First-principles data

According to evGW0 from r2SCAN, Ba2(PO4)I (space group Pbcm) has a minimum vertical QP gap in eigenvalue-only self-consistent GW with fixed W (evGW0) of 6.75 eV.